Computed values

Ca1 Pd2 Zn2 (space group I4/mmm) by r2SCAN+SOC → formation energy -0.6 eV per atom
As1 Hg1 K1 Sr1 (space group F-43m) by DFT-PBEsol (remark: doubtful) → static dielectric constant 40
NbBiO5 (space group P4/n) by DFT-PBEsol (remark: doubtful) → static dielectric constant 73
Al1 B2 (space group P6/mmm), ε_[11-20] = -1.2%, uniaxial by SCAN → density of states within about 0.2 eV of the Fermi level 0.122 states/eV per atom, energy relative to the unstrained cell 2.510 meV/atom, uniaxial stress, positive in tension -7.107 GPa
ordered HgS0.25Te0.75 (space group C2/m) by DFT-PBEsol → density 9.940 g/cm³, mean distance to the nearest neighbour 2.850 Å, lattice constant a 13.84 Å, lattice constant b 4.140 Å, lattice constant c 7.209 Å, β of the conventional cell 99.96 °
GaP (space group Fm-3m), on the lattice of InP by HSE12s → density of states within about 0.2 eV of the Fermi level 0.546 states/eV per atom, mean Fermi velocity 8.959 10⁵ m/s
Ca3 S8 Sn1 Sr3 (space group R-3m), ε = +3% along [11-20], all other strain components zero by DFT-PBEsol (remark: without LO-TO splitting) → highest zone-center phonon frequency 261 cm⁻¹
Cu4 Hg1 O5 (space group I4/m) by DFT-PBEsol → elastic constant C33 251.8 GPa, elastic constant C44 33.02 GPa, Poisson's ratio (Hill average) 0.407, longitudinal speed of sound in a polycrystal 4.243 km/s, transverse speed of sound in a polycrystal 1.683 km/s, elastic Debye temperature 260.7 K
Mg2Sc2Co (space group I4/mmm) by DFT-PBEsol → net magnetic moment 0.1 μB per atom
Na2MnSnBr6 (space group R3) by DFT (LDA) → largest spin moment on one atom 4.256 μB
WVSi2 (space group P4mm) by PET-OMAD-S (machine-learned potential) → volume 13 Å³ per atom
Mg2 S3 Se1 Zn2 (space group P3m1) by DFT-HSE06 (remark: without LO-TO splitting) → highest zone-center phonon frequency 387 cm⁻¹